InNi2Sb (Pmma) / MACE-MPA-0 (machine-learned potential) / mean atomic volume: 18 Å³ per atom
AlB7N8 (Cm), pressure: 1 GPa / GLLB-SC / calculated minimum direct band gap: 4.266 eV
PtTe2, sheet / DFT (PBE) / in-plane ⟨Y_2D⟩: 60.24 N/m
ordered Cd0.4Zn0.6S (R3m) / mBJ / m_h* (harmonic average over directions): 0.726 m_0
ordered GaTe0.5Se0.5 (P3m1) / MACE-MPA-0+D3(BJ) (machine-learned potential) / incompressibility: 30 GPa
GaAl3O6 (R3) / DFT (PBE) / elastic constant C33: 413.3 GPa / elastic constant C44: 110.4 GPa / ν (Hill average): 0.260 / longitudinal sound velocity v_l (polycrystalline): 9.313 km s⁻¹ / transverse acoustic velocity v_T in polycrystalline form: 5.307 km s⁻¹ / Θ_D (elastic): 842.1 K
Cd2Fe3Mn3 (P-6m2) / PET-OMat-S (machine-learned potential) / elastic constant C44: 27.97 GPa / ν (Hill average): 0.324 / longitudinal sound velocity v_l (polycrystalline): 3.724 km s⁻¹ / transverse acoustic velocity v_T in polycrystalline form: 1.901 km s⁻¹ / Θ_D (elastic): 258.5 K
NbPtSe2Te2 (P2/m), on the lattice of VPtSe2Te2 / PBE+D3(BJ) / mean NN distance: 2.603 Å / average distance from the Nb site to its 6 nearest neighbors: 2.715 Å
CuAuCs2O4 (Amm2) / SevenNet-0 (machine-learned potential) / lowest Γ-point phonon frequency excluding acoustic modes (imaginary reported as negative): 40.98 cm-1
Bi2In2Pd3 (C2/m) / SevenNet-0 (machine-learned potential) / G_H: 14.84 GPa / modulus of elasticity (Hill average): 41.90 GPa / ν (Hill average): 0.412 / longitudinal sound velocity v_l (polycrystalline): 3.123 km s⁻¹ / transverse acoustic velocity v_T in polycrystalline form: 1.209 km s⁻¹ / Θ_D (elastic): 144.4 K
PdCo2Si6 (P-3m1) / DFT (PBEsol) / enthalpy of formation: -0.5 eV atom⁻¹
ZrTiNb2N4 (C2/m), +2% uniaxial strain along [100] / AM05 / DOS within ~0.2 eV of E_F: 0.360 states/eV per atom
PtFe6Mn (P4/mmm) / PET-OMat-S (machine-learned potential) / enthalpy of formation: 0.0 eV atom⁻¹
Sn2Si3C4Ge (Cm) / SevenNet-l3i5 (machine-learned potential) / lowest Γ-point phonon frequency excluding acoustic modes (imaginary reported as negative): 63.89 cm-1
HgCuAgI4 (P222) / PBE0 / calculated minimum direct band gap: 1.680 eV
Nb2O5 (C2/m) / DFT (PBE) / lattice parameter along the a axis: 8.541 Å / lattice constant b: 6.729 Å / D_calc: 3.448 g/cm3 / mean NN distance: 1.864 Å / interaxial angle β in the conventional cell: 130.0 ° [experimental value: Nb2O5 (phase not stated): density 4.55 g/cm³]